First-principles data

Ce2 Rb3 S6 Th1 (C2/m) by r2SCAN+rVV10 => DOS(EF) (with SOC) 0.56 per eV per atom
Fr3LaNb2O8 (P-3m1) by r²SCAN => O 2p electron count per atom (filled states) 4.9, centroid of the occupied O 2p PDOS (E_VBM = 0) -1.16 eV
Au4 Cu1 Pd5 (P4/mmm) by r²SCAN => DOS(EF) (with SOC) 0.52 per eV per atom
Pd2 Sr1 Zr1 (P4/mmm) by r²SCAN => average Sr Bader charge 1.27 e, average Zr Bader charge 1.66 e, average Pd Bader charge -1.46 e
K4 Na1 Pa3 Se8 (R3̄m) by r2SCAN+rVV10 => Drude plasma energy ħΩ_p 0.81 eV, root mean square (RMS) electron velocity on the Fermi surface 1.35 ×10⁵ m/s, resistivity–mean free path product (ρλ) 109 ×10⁻¹⁶ Ω m², lowest free-carrier plasma energy 0.31 eV, ħω_p (max) 0.96 eV, resistivity × MFP along the best axis 76.1 ×10⁻¹⁶ Ω m²
Ga2 Mn1 Sc8 (Immm) by r²SCAN => atomic volume 21.6 Å3/atom
Ge3 Ir4 Mg1 Y2 (P4̄m2) by r²SCAN => Drude plasma energy ħΩ_p 3.95 eV, root mean square (RMS) electron velocity on the Fermi surface 4.74 ×10⁵ m/s, resistivity–mean free path product (ρλ) 15.7 ×10⁻¹⁶ Ω m², lowest free-carrier plasma energy 3.49 eV, ħω_p (max) 4.17 eV, resistivity × MFP along the best axis 14.2 ×10⁻¹⁶ Ω m²
Ag1 Cs1 F6 Pb1 (P312) by HSE06 => calculated E_gap 3.09 eV
Au1 Sb2 Sn1 (Cmmm) by r2SCAN+rVV10 => average Bader volume of Au 24.7 Å^3, average Bader volume of Sn 24.8 Å^3, average Bader volume of Sb 26.1 Å^3
Ca3 Na2 S6 U1 (C2/m) by r²SCAN => average Bader volume of Na 9.1 Å^3, average Bader volume of Ca 13.4 Å^3, average Bader volume of U 19.8 Å^3, average Bader volume of S 32.9 Å^3
Al3 Ni4 Sc2 (Cmce) by r²SCAN => unscreened Drude plasma energy 3.57 eV, smallest eigenvalue of the unscreened plasma frequency tensor 3.02 eV, lowest bulk plasmon energy 15.13 eV, plasmonic quality factor −ε1/ε2 at 633 nm 0.30, absorptance averaged over the solar spectrum in the opaque limit 38 %, visible transmittance T_vis at a film thickness of 10 nm 29 %
Ag1 Au1 Sn2 Te4 (P2/m) by HSE06 => calculated Eg (with SOC) 0.00 eV